First-principles data

With r2SCAN-D4//ωB97X-D3(BJ), we obtain for the gas-phase dissociative ionization e⁻ + Hf(NHtBu)(OMe)3 → Hf(OMe)3⁺ + NHtBu + 2 e⁻ (remark: not checked against measurements) a 0 K thermochemical limit for the reaction of 10.06 eV.

Calculations on the gas-phase electron-impact process Co(CO)2(NO)·py + e⁻ → Co(CO)2(NO) + py⁺ + 2 e⁻ (py: pyridine) with ωB97M-V//ωB97X-D3(BJ) (remark: not checked against measurements; spin-contaminated) yield a 0 K thermochemical limit for the reaction of 10.19 eV.

With CCSD(T)//ωB97X-D3(BJ), we obtain for the gas-phase ion-pair formation e⁻ + Ru(MeCp)H → RuH⁺ + MeCp⁻ + e⁻ (remark: not checked against measurements; some of this molecule's thresholds have a large triples correction; a ground state's spin is unsure) a 0 K thermochemical limit for the reaction of 10.60 eV.

Calculations on the gas-phase dissociative electron attachment e⁻ + NiF(iPr-amd) → Ni(iPr-amd) + F⁻ (iPr-amd: N,N'-diisopropylacetamidinato) with B2GP-PLYP-D3(BJ)//ωB97X-D3(BJ) (remark: not checked against measurements) yield a 0 K thermochemical limit for the reaction of 1.21 eV.

Calculations on the gas-phase dissociative electron attachment e⁻ + BMe2(OSiMe3) → BMe(OSiMe3) + CH3⁻ with CCSD(T)//ωB97X-D3(BJ) (remark: not checked against measurements) yield a 0 K thermochemical limit for the reaction of 4.25 eV.

Calculations on the gas-phase ion-pair formation e⁻ + MoCl3(NMe2) → MoCl3⁻ + NMe2⁺ (rearranged) + e⁻ with r2SCAN-D4//ωB97X-D3(BJ) (remark: not checked against measurements) yield a 0 K thermochemical limit for the reaction of 6.54 eV.

Calculations on the gas-phase ion-pair formation e⁻ + Pt(O2CH)2 → Pt(O2CH)⁺ + O2CH⁻ + e⁻ with CCSD(T)//ωB97X-D3(BJ) (remark: not checked against measurements) yield a 0 K thermochemical limit for the reaction of 9.81 eV.

Calculations on the gas-phase ion-pair formation e⁻ + Hf(NiPr2)(OMe)3 → Hf(OMe)3⁻ + NiPr2⁺ (rearranged) + e⁻ with B2GP-PLYP-D3(BJ)//ωB97X-D3(BJ) (remark: not checked against measurements) yield a 0 K thermochemical limit for the reaction of 8.30 eV.

With B2GP-PLYP-D3(BJ)//ωB97X-D3(BJ), we obtain for the Y(NCO)2⁻ + NCO channel of dissociative attachment to Y(NCO)3 in the gas phase (remark: not checked against measurements) a 0 K thermochemical limit for the reaction of 3.77 eV.

With PBE0-D3(BJ)//ωB97X-D3(BJ), we obtain for the gas-phase dissociative ionization e⁻ + Fe(dmbd)(CO)3 → Fe(dmbd)(CO)2 + CO⁺ + 2 e⁻ (dmbd: 2,3-dimethylbutadiene) (remark: not checked against measurements; the double hybrid and the other functionals disagree; a ground state's spin is unsure) a 0 K thermochemical limit for the reaction of 15.81 eV.

With PBE0-D3(BJ)//ωB97X-D3(BJ), we obtain for the gas-phase ion-pair formation e⁻ + Pt(NH2)(acac) → Pt(acac)⁺ + NH2⁻ + e⁻ (acac: acetylacetonato) (remark: not checked against measurements) a 0 K thermochemical limit for the reaction of 10.00 eV.

Calculations on the gas-phase dissociative electron attachment e⁻ + ScCp2(SH) → ScCp2⁻ + SH with B2GP-PLYP-D3(BJ)//ωB97X-D3(BJ) (remark: not checked against measurements; a ground state's spin is unsure) yield a 0 K thermochemical limit for the reaction of 4.07 eV.

Calculations on the gas-phase dissociative electron attachment e⁻ + W(CO)5(PMe3) → W(CO)4(PMe3)⁻ + CO with PBE0-D3(BJ)//ωB97X-D3(BJ) (remark: not checked against measurements) yield a 0 K thermochemical limit for the reaction of 0.47 eV.

With r2SCAN-D4//ωB97X-D3(BJ), we obtain for the gas-phase ion-pair formation e⁻ + V(O)Et3 → V(O)Et2⁻ (rearranged) + C2H5⁺ + e⁻ (remark: not checked against measurements) a 0 K thermochemical limit for the reaction of 9.47 eV.

Calculations on the gas-phase dissociative ionization e⁻ + Cr(CO)5(OH2) → Cr(CO)4(OH2) + CO⁺ + 2 e⁻ with ωB97M-V//ωB97X-D3(BJ) (remark: not checked against measurements) yield a 0 K thermochemical limit for the reaction of 15.50 eV.

Calculations on the gas-phase dissociative electron attachment e⁻ + Ni(MeCp)(OH) → Ni(MeCp) + OH⁻ with CCSD(T)//ωB97X-D3(BJ) (remark: not checked against measurements) yield a 0 K thermochemical limit for the reaction of 2.39 eV.

With r2SCAN-D4//ωB97X-D3(BJ), we obtain for the gas-phase dissociative ionization e⁻ + Sn(iPr)(NMe2)3 → Sn(iPr)(NMe2)2 + NMe2⁺ (rearranged) + 2 e⁻ (remark: not checked against measurements) a 0 K thermochemical limit for the reaction of 8.05 eV.

Calculations on neutral loss of NH3 on electron ionization of gaseous SnCl4(NH3) (products: SnCl4⁺ + NH3 + 2 e⁻) with CCSD(T)//ωB97X-D3(BJ) (remark: not checked against measurements) yield a 0 K thermochemical limit for the reaction of 11.95 eV.

Calculations on dissociative electron capture by gaseous WOCl4(OH2) to give WOCl3(OH2) + Cl⁻ with CCSD(T)//ωB97X-D3(BJ) (remark: not checked against measurements; some of this molecule's thresholds have a large triples correction) yield a 0 K thermochemical limit for the reaction of -0.97 eV.

Calculations on the gas-phase dissociative ionization e⁻ + BMe3(NHMe2) → BMe3 + HNMe2⁺ + 2 e⁻ with B2GP-PLYP-D3(BJ)//ωB97X-D3(BJ) (remark: not checked against measurements) yield a 0 K thermochemical limit for the reaction of 8.90 eV.

Calculations on the gas-phase dissociative electron attachment e⁻ + VCpF → VCp⁻ + F with B2GP-PLYP-D3(BJ)//ωB97X-D3(BJ) (remark: not checked against measurements; a ground state's spin is unsure) yield a 0 K thermochemical limit for the reaction of 6.27 eV.

With PBE0-D3(BJ)//ωB97X-D3(BJ), we obtain for the gas-phase ion-pair formation e⁻ + TeMe(OtBu) → TeMe⁻ + OtBu⁺ (rearranged) + e⁻ (remark: not checked against measurements) a 0 K thermochemical limit for the reaction of 6.39 eV.

Calculations on the gas-phase dissociative ionization e⁻ + GeH3(OSiMe3) → GeH3 + OSiMe3⁺ (rearranged) + 2 e⁻ with CCSD(T)//ωB97X-D3(BJ) (remark: not checked against measurements) yield a 0 K thermochemical limit for the reaction of 10.54 eV.